| Compound | Symmetry | Method | Remark | Formation energy [eV/atom] |
|---|---|---|---|---|
| CrMn3S6 | R-3, No. 148 | N12 | doubtful: it includes the strain energy of another functional's geometry | -0.56 |
| CCl3F3Si | C2/m | SCAN+rVV10 | doubtful: it includes the strain energy of another functional's geometry | -1.58 |
| Hf5TaGeC3 | P3m1, No. 156 | HSE | doubtful: it includes the strain energy of another functional's geometry | -0.61 |
| BaMg6Cu2Au2 | Amm2 | GGA-PBEsol | - | -0.30 |